Computed values

At the r²SCAN level, an Y₈Sc₇MoO₂₄(010) slab (P1̄, no. 2) (remark: may be polar) shows a surface energy of 1.6 J/m².

In the lab, Al (Fm-3m) shows a mean surface energy of 0.98 J/m² (crystal-vapor). According to r²SCAN, a hcp aluminium(101̄1) slab (P6₃/mmc, no. 194) has a surface energy of 0.9 J/m².

According to r²SCAN, a Cs₃Bi₂Cl₆F₃(101̄1) slab (P3̄m1, no. 164) has a surface energy of 0.1 J/m².

According to r²SCAN, a CeRh₂GeSi(001) slab (I4mm, no. 107) has a surface energy of 1.3 J/m².

According to r2SCAN+rVV10, the (20-1) surface of CuHgInTe3 (Cm) has a surface energy of 0.4 J/m².

At the r²SCAN level, a BiCu₁₈Sc₁₇O₃₆(101̄0) slab (P3̄m1, no. 164) shows a surface energy of 0.8 J/m².

At the r2SCAN+rVV10 level, an Y₃AlN₂(0001) slab (P6₃/mmc, no. 194) shows a surface energy of 1.7 J/m².

According to r²SCAN, the (110) surface of Hg2CdSe2S (Cmc21) has a surface energy of 0.2 J/m².

According to r²SCAN, the (10-1) surface of LaNi4Sb3O12 (P1) has a surface energy of 1.1 J/m².

At the r2SCAN+rVV10 level, a KSbTeO₆(0001) slab (P6̄c2, no. 188) shows a surface energy of 0.4 J/m².

According to r²SCAN, an Ir₃Zn(112̄0) slab (P6₃/mmc, no. 194) has a surface energy of 2.1 J/m².

At the r²SCAN level, the (10-1) surface of Hf2CoAs (P21/m) shows a surface energy of 1.7 J/m².